First-principles data

## ordered Mg0.75Zn0.25Se0.25S0.5Te0.25 in Pmm2, ordering with Pmm2 symmetry, 29% of pairs unlike
Hartree-Fock results
remark: doubtful: it includes the strain energy of another functional's geometry
total energy with respect to the Pmm2 configuration with 57% unlike-atom pairs: -3.668 meV atom⁻¹

## ordered WTiS1.5Te2.5 in P3m1
rVV10 results
theoretical bandgap: 0.00 eV

## Pb2SSnTe2 in I4/mmm
SevenNet-0 (machine-learned potential) results
average volume per atom: 32.3 Å³ per atom

## ordered In0.25Al0.75P0.5Sb0.5 in Cmm2
PBEsol results
G_VRH: 32.03 GPa
E_Hill: 82.25 GPa
Poisson's ratio (Hill): 0.284
theoretical Vickers hardness (Hv, empirical model): 4.837 GPa
aggregate compressional wave velocity VP: 5.122 km s⁻¹

## GaIn6N7 in R3
SevenNet-l3i5+D3(BJ) (machine-learned potential) results
C44: 43.83 GPa
Poisson's ratio (Hill): 0.334
theoretical Vickers hardness (Hv, empirical model): 7.698 GPa
aggregate compressional wave velocity VP: 5.520 km s⁻¹
shear sound speed (polycrystalline): 2.756 km s⁻¹
Debye temperature derived from elastic moduli: 372.1 K

## O7P4Se in P-1, at a pressure of 8 GPa
HSE06+BSE results
589 nm refractive index with excitonic contributions included: 2.285

## As6Ga2InSb3 in P3m1
HSE06+D3(BJ) results
electronic density of states near the Fermi level (within about 0.4 eV): 0.253 states/eV per atom

## Co2Mn3Ni4Pt3 in P2/m, under +2.25% shear between [100] and [010]
LDA (VWN) results
net magnetic moment μ: 1.18 Bohr magnetons per atom